First-principles data

Task: estimate the r²SCAN result for the nitrogen vacancy in α-gallium nitride (charge state +3) (remark: such values missed their lab check, which had only other elements).
Answer: mean initial-state Ga 2p binding energy shift of 2 atoms at 2.3 Å from the defect centre, relative to the pristine crystal 2.08 eV, Ga 2p binding energy shift from the defect-free crystal in the initial-state approximation, for one atom 2.4 Å from the defect centre (lower value of 2 site types at this distance) 1.96 eV and initial-state Ga 2p core-level binding energy shift relative to the pristine crystal for an atom 2.4 Å from the defect center (higher value of 2 inequivalent site types at that distance) 2.08 eV